DFT results

| Formula | Space group | Case | Method | Remark | Result |
|---|---|---|---|---|---|
| amorphous SiO₂ with 4.1 OH/nm² | - | band of the bend of OH bonded to Si (mixed with the motion of the slab's own bonds; antisymmetric Si-O stretch of OH bonded to Si; the 2nd highest in wavenumber of 4 such; 2 modes per cell), in-plane cell area of 1.5 nm² | r²SCAN+rVV10 | one small patch, and a learned potential made the glass | fraction of the band's vibrational character from the assigned motion 35 % |
| the reaction CH3CH2CH2* → CH3CHCH2* + H* on Al-terminated RuAl(100) | - | - | harmonic transition-state theory on r²SCAN+rVV10//rev-vdW-DF2 | the same calculation in rev-vdW-DF2 missed its lab check on barriers | log10 of the rate constant of the forward reaction in s⁻¹ at 200 °C 2.1; log10 of the rate constant of the forward reaction in s⁻¹ at 300 °C 4.0; log10 of the rate constant of the forward reaction in s⁻¹ at 400 °C 5.3; log10(k_rev/s⁻¹) at 300 °C, per site at unit coverages 9.6 |
| hydroxylated monoclinic HfO2(-111), with 2.3 terminal OH and 2.3 bridging OH per nm² | - | C atom (bonded to 3 H and C) of intact adsorbed SiMe3(OEt), coverage 0.76 per nm² | r²SCAN ΔSCF on r²SCAN+rVV10 geometries | not checked against measurements | core-level C 1s binding-energy shift (relative to C bonded to 3 H and C in gaseous SiMe3(OEt)) -0.23 eV; initial-state part of the C 1s shift (relative to C bonded to 3 H and C in gaseous SiMe3(OEt)) 0.89 eV; final-state (screening) part of the C 1s shift (relative to C bonded to 3 H and C in gaseous SiMe3(OEt)) -1.12 eV |
| asymmetric 38.8° grain boundary (-8 -11 10)/(16 -5 -2) (Σ95) in bcc Mo | - | - | r2SCAN meta-GGA | - | ΔV/A 0.25 Å; minimum Mo-Mo internuclear distance 2.44 Å |
| alumina | - | struck O lattice atom, α-Al2O3 structure type, 4 coordinating Al atoms, supercell of 190 atoms at 0 K, launched along [-0.57 1 -0.43 -0.25] with 32.6 eV of kinetic energy, 48° from the vector to a coordinating atom, O atom 4.5 Å ahead lying 1.1 Å off the recoil line, individual trajectory | PBEsol on r²SCAN geometries | not checked against measurements | stored energy of the relaxed damage 10.61 eV |
| 4H-silicon carbide | - | C-on-Si antisite paired with an O dopant on a C site, 4H polytype, charge +2, on the Si site with 4 C at 1.88 to 1.89 Å and the C site with 4 Si at 1.88 to 1.90 Å, atom: O with 3 Si at 1.84 Å, part of the defect | r2SCAN meta-GGA | - | O Bader charge q (ground state) -1.66 e |
| the gas-phase dissociative electron attachment e⁻ + W(N2) → W⁻ + N2 | - | - | ωB97M-V//ωB97X-D3(BJ) | not checked against measurements; includes a large, rough spin-orbit shift; a ground state's spin is unsure | thermochemical threshold Eth(0 K) -0.32 eV |
| (Al, W) co-doped monoclinic Hf₀.₅Zr₀.₅O₂ (P21/c) with 6.25% Al and 3.12% W on the cation sites | - | cell and ions relaxed to zero stress, single Zr₁₅Hf₁₄Al₂WO₆₄ SQS cell | DFT-LDA | not checked against measurements | smallest of the three pseudocubic lattice parameters 5.043 Å; intermediate axis length of the pseudocubic unit cell 5.115 Å; longest pseudocubic lattice constant 5.232 Å |
| amorphous InGaZnO4 | - | O atom (neighbours Ga at 1.79 Å (which has 4 O), Ga at 1.79 Å (4 O); 2.96 Å from the defect) at an O vacancy holding one H (charge +1; as H on metal; the missing O was bonded to 1 Ga and 2 Zn; nearest metals Zn at 1.9 Å, Zn at 2.1 Å, Ga at 2.1 Å, Zn at 2.8 Å and In at 3.3 Å) | r²SCAN ΔSCF | not checked against measurements; a learned potential made the glass; includes a lasting rearrangement of the glass; without the cell's charged background, about 0.2 eV higher per unit of positive charge | EB(O 1s) − ⟨EB(O 1s, defect-free film)⟩ -0.34 eV |
| the reaction SiCl3I* → SiCl2I* + Cl* on Si-terminated IrSi(011) (axes b < a < c) | - | - | harmonic transition-state theory on r²SCAN+rVV10//rev-vdW-DF2 | the same calculation in rev-vdW-DF2 missed its lab check on barriers; further bonds break past the saddle | log10 of the rate constant of the forward reaction in s⁻¹ at 200 °C 5.3; log10 of the rate constant of the forward reaction in s⁻¹ at 300 °C 6.6; log10 of the rate constant of the forward reaction in s⁻¹ at 400 °C 7.5; log10(k_rev/s⁻¹) at 300 °C, per site at unit coverages -10.9; base-10 logarithm of the reactive sticking coefficient at 300 °C -4.4 |
| bare TiN(100) | - | reaction MoO2Cl2 → MoO2Cl* + Cl* at a full inhibitor layer of diethyl sulfide (bound by Et2S → C2H5S* + C2H5*; 2.2 per nm²), 1.78 nm² cell, gas at 10 Pa | transition-state theory on r²SCAN+rVV10 | not checked against measurements; its electronic state is in doubt; with estimated vibrations | Arrhenius activation energy Ea with the adsorbed state as initial state, T = 400 °C 1.08 eV; log10 of the attempt frequency for reaction from the adsorbed state in s⁻¹ at 400 °C 13.2; decadic logarithm of the rate coefficient in s⁻¹ for reaction out of the adsorbed state at 400 °C 5.1; log kb (base 10, backward reaction, s⁻¹) at 400 °C 2.4; log10 of the forward rate per site in s⁻¹ at 400 °C, ignoring the reverse reaction 4.1 |
| zinc-blende SiGe | F-43m | Br migration by the interstitial mechanism, an ordered alloy, path: the lowest for long-range travel, charge -1 | HSE06 hybrid DFT | not checked against measurements | migration energy 1.44 eV |